Computed values

Q: What does r2SCAN+rVV10 give for BaU2Te5 (I4/mcm)?
A: The elastic shear modulus is 23.0 GPa, the modulus of elasticity is 58.4 GPa, the Poisson ratio is 0.27, the ρ_calc is 7.97 g/cm³, the inverse volume compressibility is 40.7 GPa and the universal anisotropy factor AU is 0.48.

Q: What does r²SCAN give for VMn2Zn (P4/mmm)?
A: The ε2^inter(0.5 eV) is 27, the ε2^inter(0.75 eV) is 24, the ε2^inter(1 eV) is 20, the ε2^inter(1.25 eV) is 17, the ε2^inter(1.5 eV) is 19 and the ε2^inter(2 eV) is 19.

Q: What does r2SCAN+rVV10 give for Cs3NaPu2Cl9 (P-3m1)?
A: The magnetic moment per atom is 0.00 Bohr magnetons per atom.

Q: What does r²SCAN give for Li5AgS3 (C2/c)?
A: The number of electrons in occupied 4d states per Ag atom is 9.9, the silver 4d band centre (filled states only, valence band top at zero) is -3.28 eV, the number of electrons in occupied 3p states per S atom is 5.3 and the sulfur 3p band centre (filled states only, valence band top at zero) is -2.17 eV.

Task: estimate the r2SCAN+rVV10 result for ordered In0.5Al0.5Sb (P-4m2).
Answer: Al–Sb nearest-neighbor distance 2.68 angstrom and In–Sb nearest-neighbor distance 2.81 angstrom

Q: What does r²SCAN give for TmWO4Cl (P-1)?
A: The stiffness coefficient c11 is 110 GPa, the stiffness coefficient c12 is 79.5 GPa, the stiffness coefficient c13 is 46.3 GPa, the stiffness coefficient c22 is 144 GPa, the stiffness coefficient c23 is 49.8 GPa and the stiffness coefficient c33 is 105 GPa.

Task: estimate the r²SCAN result for SrPtZnAl (R3m).
Answer: N(EF) with SOC 0.37 per eV per atom

Task: estimate the r2SCAN+rVV10 result for C13H20O7 (P2_1).
Answer: mean C Bader volume 7.7 Å^3, mean H Bader volume 6.3 Å^3 and mean O Bader volume 14.5 Å^3

Q: What does r²SCAN give for V5Rh6Ga (Immm)?
A: The Drude plasma frequency is 2.45 eV, the rms Fermi velocity ⟨v_F²⟩^(1/2) is 2.78 ×10⁵ m/s, the product of electrical resistivity ρ and carrier mean free path λ is 24.4 ×10⁻¹⁶ Ω m², the plasma frequency along the direction where it is lowest is 1.49 eV, the plasma frequency along the direction where it is highest is 2.95 eV and the resistivity–mean free path product along the best axis is 16.1 ×10⁻¹⁶ Ω m².

Task: estimate the r²SCAN result for TlAg2PO4 (I222).
Answer: electron effective mass me* along the a direction 0.47 mₑ, effective mass of electrons along the crystallographic b axis 0.67 mₑ and conduction-band effective mass along c 0.70 mₑ

Task: estimate the r²SCAN result for YAl2Ge2 (P-3m1) (remark: metallic, and in good metals electrons carry most of the heat).
Answer: Wiedemann–Franz electronic thermal conductivity at room temperature 40 W/(m K), B/G 1.96, longitudinal sound velocity 5.36 km s⁻¹, sound velocity vT (shear mode) 2.95 km s⁻¹, average sound velocity 3.29 km s⁻¹, Debye temperature (ΘD) 357 K and minimum lattice thermal conductivity κ_min 0.83 W/(m K)

Q: What does r2SCAN with spin–orbit coupling give for PdSnSe3 (C2/m)?
A: The r2SCAN band gap with spin-orbit coupling is 0.83 eV.